| crystal | space group | theory | height of the branch point above the valence-band top [eV] |
|---|---|---|---|
| Be2Ge2SbP3 | C2 | an estimate of the branch point (r2SCAN) | -0.13 |
| Ga2Sr3O6 | R3 | an estimate of the branch point (r2SCAN) | 2.68 |
| calcite-type gallium borate | - | an estimate of the branch point (r2SCAN) | 3.49 |
| Cd4Te2SeS | I-42m | an estimate of the branch point (r2SCAN) | 1.03 |
| Zn2TeSe | R3m | an estimate of the branch point (r2SCAN+rVV10) | 0.66 |
| AlIn2P3 | Imm2 | an estimate of the branch point (r2SCAN+rVV10) | 0.61 |
| In2MgGeN4 | I-42m | an estimate of the branch point (r2SCAN) | 1.70 |
| Cd2AsBr | I-42d | an estimate of the branch point (r2SCAN+rVV10) | 0.94 |